Calculated properties

formula, space group, theory, remark, enthalpy of mixing ΔH_mix from the I4mm end members Cs2SnClI5 and Rb2SnClI5 [meV/atom]
CsRbSnClI5, Imm2, DFT (PBEsol), doubtful: the cell and its end members may not have kept one structure, 0.386